Co substituting for Si at the (112)[1-10] symmetric tilt grain boundary in C11b WSi2, most stable site, one solute atom per 0.82 nm² | r²SCAN | minimum Co-Si distance from the solute: 2.19 Å | minimum Co-W distance from the solute: 2.54 Å | Bader partial charge of the Co impurity atom: -0.58 e | Hirshfeld magnetic moment of the Co solute: 1.24 μ_B | Voronoi volume VV of solute Co: 13.8 Å3
wurtzite-type GaN with zinc substituted on 8.33% and silicon on 8.33% of the cation sites, Ga40Zn4Si4N48 SQS (one configuration), (0001) film strained biaxially by -2%, homogeneous +P to -P or reverse switching through the layered hexagonal structure | r²SCAN+rVV10 (remark: not checked against measurements) | ferroelectric switching energy barrier: 653.2 meV per formula unit | reaction energy of polarization switching, E_final − E_initial, without dopant rearrangement: 0.9 meV per formula unit | Ps = ΔP/2 along the c axis: 144.2 μC/cm²
orthorhombic Hf0.5Zr0.5O2(100) film on an amorphous SiO2 substrate, interstitial H (charge +1; 3.9 Å into the orthorhombic Hf0.5Zr0.5O2 from the interface; nearest its centre are H at 0.0 Å, O at 1.0 Å and O at 2.1 Å) in a stack | PBEsol on HSE06 geometries (remark: atoms' shifts narrowly missed their lab check; one small model of the interface; the alloy is an ordered stand-in) | change in initial-state O 1s binding energy caused by the defect at one atom 3.4 Å from its centre: 0.14 eV | change in initial-state O 1s binding energy caused by the defect at one atom 3.6 Å from its centre: 0.16 eV
non-crystalline In–Ga–Zn oxide with [In]:[Ga]:[Zn] = 1:2:1, O atom (neighbours Ga at 1.87 Å (which has 5 O), Zn at 1.91 Å (5 O), In at 2.15 Å (4 O); 2.62 Å from the defect) at an O vacancy holding one H (charge 0; as H on metal; the missing O was bonded to 2 In and 1 Ga; nearest metals Ga at 2.0 Å, In at 2.1 Å, In at 2.2 Å, In at 3.2 Å and Zn at 3.3 Å) | r²SCAN (remark: a learned potential made the glass; it may ionize in a larger cell; this form is never the stable one in HSE06) | s contribution to the local spin moment in the PAW sphere: 0.003 electrons | l = 1 projected spin population in the atom's PAW augmentation sphere: 0.024 electrons
initially bare Cu(111), then modified (added F: 6.1 per nm²), recoil ejection of Cu from the surface, kick along the outward normal to the Cu atom, which has 9 Cu-Cu and 1 Cu-F bonds to the surface and lies 1.44 Å below the highest atom, 0.66 nm² cell at 0 K | r²SCAN molecular dynamics (remark: this method missed its lab check on differences between elements' cohesive energies; may be off, as the trajectory didn't conserve energy well; it probably has to squeeze past another atom) | threshold energy for recoil ejection: 5.59 eV | ratio of threshold recoil energy to frozen-atom removal energy: 1.24
gaseous Ni(CO)4, name: tetracarbonylnickel | binary-encounter-Bethe (BEB) theory on G0W0 levels//ωB97X-D3(BJ) (remark: not checked against measurements) | maximum total electron-impact ionization cross section: 15.5 Å² | electron energy E_max at peak ionization cross section: 104 eV
rutile (titanium(IV) oxide), Hg incorporated on the Ti sublattice, -1 charge state, S = 1/2, near-Ci symmetry | DD-PBE0 on HSE06 geometries (remark: this charge is never the stable one) | spin population summed over all Hg atoms: 0.24 electrons | spin population summed over all O atoms: 0.75 electrons | spin population summed over all Ti atoms: 0.01 electrons
clean θ-TaN(0001) (Ta-terminated), ordered monolayer of the thiol C12H26S (R-SH → RS* + ½ H2, R = dodecyl), 1-molecule cell, 4.48 molecules/nm² | BEEF-vdW on rev-vdW-DF2 geometries (remark: not checked against measurements) | work function of the unfunctionalized surface: 5.26 eV
isolated Mo_ad on Ru(0001) with a 1/4 ML I adlayer | RPBE (remark: not checked against measurements; the added element's arrangement is assumed) | minimum activation energy for surface diffusion by hopping: 0.518 eV
α-cristobalite SiO2(101) with a single-silanol density of 4.9 nm⁻², band of the Si-O stretch of OH bonded to Si (mixed with the motion of the slab's own bonds; one mode per cell) at the reacting site before the step O-HfCl3* + H2S → O-HfCl2(SH)* + HCl (earlier: HfCl4 binds at O-H and loses Cl as HCl), supercell cross-section 1.6 nm² | rev-vdW-DF2 (remark: not checked against measurements) | absolute IR intensity A per cell (E-field perpendicular to the surface): 1.2 km/mol
Ga-vacancy defect near the interface of a pseudomorphically strained Al0.25Ga0.75N epilayer on GaN(0001), 4.2 Å into Al0.25Ga0.75N from interface 1, Ga-face (0001) GaN against Al0.25Ga0.75N, site bonded to 4 N | HSE (remark: one site in one model; this method missed its lab check) | (-1/-2) charge transition level above the VBM of Al0.25Ga0.75N: 1.94 eV | conduction band minimum of Al0.25Ga0.75N minus the (-1/-2) charge transition level: 1.77 eV | (-2/-3) charge transition level above the VBM of GaN: 2.18 eV | conduction band minimum of GaN minus the (-2/-3) charge transition level: 1.03 eV | (-2/-3) charge transition level above the VBM of Al0.25Ga0.75N: 2.36 eV | conduction band minimum of Al0.25Ga0.75N minus the (-2/-3) charge transition level: 1.36 eV
one Ir adatom on the Co(0001) surface biaxially compressed by 3% | r²SCAN+rVV10 (remark: not checked against measurements) | minimum activation energy for surface diffusion by hopping: 0.016 eV
clean GaN(10-10) surface, C atom (bonded to O and Co) of intact adsorbed CoCp(CO)2, coverage 1.01 × 10¹⁴ cm⁻² | PBEsol ΔSCF on r²SCAN+rVV10 geometries (remark: not checked against measurements; less sure, as electrons probably drifted into a level that the hole pulls down) | core-level C 1s binding-energy shift (relative to C bonded to O and Co in gaseous CoCp(CO)2): -0.97 eV
antipolar orthorhombic (Pbca) HfO2 with La on 6.25% of the cation sites and compensating vacancies on 1.56% of the O sites, clamped to the polar phase's (001) plane at +3% biaxial strain, in its own lowest orientation, one quasi-random Hf30La2O63 cell | r²SCAN+rVV10 (remark: not checked against measurements) | shortest lattice parameter of the pseudocubic cell: 4.910 Å | intermediate pseudo-cubic cell parameter: 5.195 Å | long-axis lattice parameter of the pseudocubic cell: 5.421 Å
hafnon (hafnium(IV) silicate), N incorporated on the O sublattice, M_tot = 0 μ_B at q = +1, M_tot = 1 μ_B at q = 0 | HSE (remark: one charge is never the lowest (negative U); the same atoms are lower as another defect; the spin is unsure; a lower electronic state was found; the carrier changes its orbital on the way; one vibration describes it poorly; such barriers missed their lab check, and real ones can be far lower) | classical thermal barrier for hole capture from the 1D configuration-coordinate model, starting charge state 0: 0.30 eV
a shorted capacitor of wurtzite AlN (0001) between Ti-ended TiN(111) electrodes, 8 cation planes thick, rock-salt TiN strained to fit the film, abrupt single-domain model, with 2/3 N added for each outermost cation at its top interface, polarized away from the top interface | TASK on r²SCAN+rVV10 geometries (remark: not checked against measurements; an electrode reconstructed; sensitive to spin in the reference capacitor) | top-interface CBO shift from the stoichiometric-interface value: 1.19 eV
interstitially N-doped (110) twin boundary in MnP-type NiSi, solute coverage of 1.47 nm⁻² | LAK + Landauer transport (remark: the same calculation in r2SCAN missed its lab check on pure metals' clean boundaries; may not be converged) | excess specific resistance relative to the clean boundary: 0.61 fΩ m² | specific resistance: 1.80 fΩ m² | mean electron reflection probability: 51.9 % | G/A (Landauer): 0.2882 ×10¹⁵ S/m²
a free-standing (001) film of 6 cation layers cut from antipolar orthorhombic (Pbca) ZrO2, indexed on a 10.1 × 5.3 × 5.1 Å cell, with 2 HF taken up on each face per 53 Å² cell | r²SCAN+rVV10 (remark: not checked against measurements; sensitive to the arrangement of H; the k-mesh can miss a band edge) | Eea relative to the bulk conduction-band edge (mean of both sides): 2.97 eV
gas-phase formation of Pt(CH2CHCH2)(CH3S) and CH3CHCH2 from Pt(CH2CHCH2)2 and CH3SH by protonolysis | r²SCAN-D4//ωB97X-D3(BJ) (remark: the same calculation in ωB97M-V missed its lab check on activation energies; the saddle lies below the separated products) | ΔH‡(298 K) relative to separated reactants on the singlet surface: -19.9 kJ mol⁻¹
near-interface trivalent germanium (two Ge back bonds, one O back bond), GeO2 on Ge(001), 0.9 Å into the Ge from interface 1, total charge 0, reaction: Ge• + HF → Ge-F + H | r²SCAN (remark: one path at one site in one model; an end point may not be fully relaxed; the path dips below its start; not checked against measurements) | energy of the reaction-path starting point relative to the neutral dangling bond and HF at infinite separation: -0.16 eV
hexagonal tantalum diboride (P6/mmm, no. 191), Bi diffusing by the vacancy mechanism, occupying the Ta lattice site, associated with a missing Ta atom | r²SCAN | Bader charge of Bi in the lowest-energy configuration: 1.04 e | local magnetic moment on Bi in the most stable configuration: 0 μ_B | defect-induced volume change upon relaxation, lowest-energy state: 7.7 Å3 | shortest Bi-B distance in the lowest-energy state: 2.37 Å | shortest Bi-Ta distance in the lowest-energy state: 2.98 Å
Pt_4 on bare wz-ZnO(10-10), lowest-energy structure found, unreacted with the surface | r²SCAN+rVV10 (remark: this method missed its lab check; the intact adatom is only metastable; rests on an intact structure that is metastable against reacting with the surface) | Eb/n relative to isolated adatoms (positive = attractive): 1.24 eV | detachment energy of one atom to an isolated adatom: 1.73 eV
vacant O site in amorphous In–Si oxide (In:Si = 5:1) | HSE (remark: a learned potential made the glass; not checked against measurements; the RPA puts such levels lower in energy; leaves out sites that trap nothing; some of its traps are shallow in r2SCAN, and may ionise in a larger cell) | standard deviation of the ε(+2/0) transition level across defect sites: 0.53 eV | standard deviation of the (+2/0) charge transition level over sites, after any downhill hop in each charge state: 0.47 eV | standard deviation over sites of the +2/0 transition level, both charges at one site: 0.54 eV
wurtzite BeO (P63mc), B on O's site, charge -3, no free-carrier scattering, 1e20 defects/cm³ | PBEsol (partly with r²SCAN force constants) + T-matrix and Boltzmann transport (remark: the same calculation in r2SCAN missed its lab check on dopants that give free carriers; the defect's scattering is probably a little low) | defect contribution to the mean phonon scattering rate at 3 THz: 1.9 ns⁻¹ | defect contribution to the mean phonon scattering rate at 4 THz: 6.6 ns⁻¹ | defect contribution to the mean phonon scattering rate at 6 THz: 50 ns⁻¹ | defect contribution to the mean phonon scattering rate at 8 THz: 180 ns⁻¹ | defect contribution to the mean phonon scattering rate at 12 THz: 210 ns⁻¹ | defect contribution to the mean phonon scattering rate at 16 THz: 260 ns⁻¹
bulk GaN (P63mc) in which tin occupies 6.25% of the nitrogen positions (impurity density 2.7×10²¹ cm⁻³), neutral dopants arranged periodically, fixed undoped r2SCAN cell, without spin-orbit interaction | r²SCAN (remark: not checked against measurements) | majority-spin VB edge shift (doped − undoped), lowest split level: -0.649 eV | spectral weight (SW) of the lowest-energy majority-spin level arising from VBM splitting: 7 % | energy of the second-lowest majority-spin VBM-derived level relative to the undoped VBM: -0.143 eV | share of the valence-band-edge spectral weight in its second-lowest split component (majority spin): 64 % | majority-spin shift on doping of the third-lowest sublevel of the split valence band edge: 2.736 eV | majority-spin weight of the third-lowest level split from the VBM: 14 %
monoclinic HfO2(001) bearing 7.6 bridging OH per nm² (hydroxylated), reaction O-H* + O-BCl2* → (O)2BCl* + HCl (later ligand exchange; following O-H* + BCl3 → O-BCl2* + HCl; the grafted B is bonded to two O of the surface), slab area 1.06 nm² per cell | rev-vdW-DF2//r²SCAN+rVV10 (remark: r2SCAN+rVV10 missed its lab check on barriers; a lower path may exist; the path ends above the lowest product, and the step's own rise may be far lower; the products lie above the transition state; the saddle covers only part of the step) | overall barrier for reaction and desorption, taken as the largest uphill energy difference from any earlier to any later state: 1.56 eV
NbN (Fm-3m), under a constant hydrostatic pressure of 4 GPa, in tension along [111], other stresses relaxed, stress and strain counted from the hydrostatic state | r²SCAN (remark: in r2SCAN the structure is unstable, or nearly so, even before it's strained) | strain enthalpy at 1% tensile strain: 0.6 meV/atom | strain enthalpy at 2.5% tensile strain: 3.8 meV/atom | strain enthalpy at 5% tensile strain: 15.9 meV/atom | strain enthalpy at 7.5% tensile strain: 35.8 meV/atom | strain enthalpy at 10% tensile strain: 61.9 meV/atom | strain enthalpy at 12.5% tensile strain: 91.3 meV/atom
sulfur-doped GaAlAs2 (P-4m2) with [S_As] = 1.4×10²¹ cm⁻³ (6.25% of that sublattice), ordered alloy, neutral dopants in a periodic supercell, undoped r2SCAN lattice parameters, without SOC | TASK on r²SCAN geometries (remark: the same calculation in HSE06 missed its lab check) | rigid-band optical mass m*_opt along c of the undoped crystal at matched electron density: 0.422 m_0 | optical effective mass for E ⊥ c (pure host, rigid bands, equal electron count): 0.364 m_0
Ga2O3 in the amorphous phase, O atom (neighbours Ga at 1.84 Å (which has 4 O), Ga at 1.89 Å (4 O), Ga at 1.93 Å (4 O)), no defects, quench #7, broadening = 1 eV, energy calibrated to expt. ZnO peak | r²SCAN with a full core hole (remark: such values missed their lab check; a learned potential made the glass) | O K-edge onset energy (σ = 0.25 Mb): 532.98 eV | O K-edge XAS centroid (528–548 eV): 538.83 eV | O K-edge XANES peak energy (peak 1 of 2): 534.3 eV | O K-edge NEXAFS peak energy (2nd peak out of 2): 538.5 eV
diamond-cubic Ge (Fd-3m), Al on Ge's site next to Bi on Ge's site, at the measured lattice, charge 0, C3v symmetry, atom: the defect's Al, with 3 Ge and 1 Bi as neighbours | r²SCAN | on-site force constant along the stiffest axis (all other atoms fixed): 12.5 eV/Å² | self-force constant along the middle principal axis with the rest of the lattice frozen: 12.5 eV/Å² | on-site IFC (softest axis, other atoms fixed): 8.59 eV/Å²
zero-bias junction of w-Al0.67Sc0.33N(0001) with Si-terminated NiSi2(111) on both sides, 8 cation planes thick, ordered alloy with zigzag chains of the rarer cation, fluorite-type NiSi2 strained to fit the film, abrupt single-domain model, polarized from bottom to top, with one N vacancy in the outermost layer at the top interface, one per 83 Å², neutral cell | PBEsol on r²SCAN+rVV10 geometries (remark: not checked against measurements; includes a slide or shear of the stack) | vacancy formation energy E_f (N2 reference at 0 K, no correction): 3.29 eV
Sc adatom on free-standing O-doped 1H-MoTe2 monolayer (one upper-face Te replaced by O), relaxed adsorption geometry, approach from above | r²SCAN+rVV10 | QB(Sc): 1.56 e | Hirshfeld spin moment of Sc: 0.14 μ_B | net spin moment: 1 μ_B | nearest-neighbor Sc–O distance: 1.93 Å | nearest-neighbor Sc–Mo distance: 2.72 Å | nearest-neighbor Sc–Te distance: 2.77 Å